DFT results

compound; symmetry; case; theory; result; observed
PbB2O4 (lead metaborate); Pbcn; -; DFT-r2SCAN; "density 5.55 g/cm³; energy above competing phases 25 meV/atom; cohesive energy 6.04 eV/atom"; PbB2O4 (phase not stated): density = 5.598 g/cm³
CaI2 (calcium iodide); P-3m1; -; r2SCAN+rVV10; volume 40.2 Å³/atom; -
LuRbO2; R-3m; temperature: 300; Boltzmann equation in PET-MAD, on a structure that the potential relaxed and DFT didn't; "mean lattice thermal conductivity at 300 K by the Boltzmann equation in a learned potential 9.33 W/(m K); lattice thermal conductivity in its best direction at 300 K by the Boltzmann equation in a learned potential 11.17 W/(m K); lattice thermal conductivity in its worst direction at 300 K by the Boltzmann equation in a learned potential 5.66 W/(m K); ratio of the best direction's lattice thermal conductivity to the worst's at 300 K by the Boltzmann equation in a learned potential 1.97; mean lattice thermal conductivity with one isotope of each element at 300 K by the Boltzmann equation in a learned potential 9.41 W/(m K); mean width of the phonons, as a share of their frequency, at 300 K by the Boltzmann equation in a learned potential 1.9 %"; -
Ra2LiNaF6; P4/mmm; -; DFT-r2SCAN; volume 14.5 Å³/atom; -
perovskite rubidium calcium hydride; -; -; r2SCAN+rVV10; calculated band gap 3.71 eV; -
ScNaTe2; R-3m; -; r2SCAN+rVV10; "density 4.72 g/cm³; energy above competing phases -95 meV/atom; cohesive energy 4.00 eV/atom"; -
YB6 (yttrium hexaboride); Pm-3m; -; DFT-r2SCAN; formation energy -0.46 eV/atom; -
SnCd2Se3; R3m; -; DFT (LDA); volume 27.1 Å³/atom; -
ReNbO6; I4; -; DFT-HSE06; calculated band gap 2.06 eV; -
Mo2Tc3B4C; P3m1; -; the learned potential PET-MAD, at its own relaxed structure and not DFT's; "volume in a learned potential, at its own relaxed structure 10.56 Å³ per atom; formation energy in a learned potential, at its own relaxed structures -0.300 eV per atom; energy above rivals in a learned potential, at its own relaxed structures 108 meV per atom"; -
Co2YSi2; I4/mmm; -; DFT-r2SCAN; "phonon-limited resistivity at 300 K along the best direction in r2SCAN 7.88 μΩ cm; ratio of the highest to the lowest resistivity by direction in r2SCAN 2.09; phonon-limited resistivity at 77 K by Ziman's formula 1.20 μΩ cm; rise of the phonon-limited resistivity with temperature at 300 K in r2SCAN 0.404 % per K; Drude lifetime of the electrons at 300 K in r2SCAN 24.2 fs; plasma energy in r2SCAN 4.09 eV"; -
B2 MgSc; -; -; DFT-PBEsol; "density 2.54 g/cm³; states at Fermi level 1.29 per eV per atom"; -
BaNbO2N; P31; -; DFT-HSE06; calculated least direct gap 3.02 eV; -
Na3Ge2Cl7; P1; -; r2SCAN, of the electrons alone, at long wavelengths; "birefringence 0.131; refractive index 1.749"; -
Tl4OHCl3; R3; -; vdW-DF-cx; "density 6.63 g/cm³; energy above competing phases 27 meV/atom"; -
In2CaP2; R-3m; -; DFT-r2SCAN; "hole mass in the heaviest direction 0.81 mₑ; holes' distance to the next band at their edge 1.04 eV; electrons' least distance to the next band, among the states near their edge 0.40 eV; holes' least distance to the next band, among the states near their edge 0.95 eV; mean mass of the heavier carrier 0.28 mₑ"; -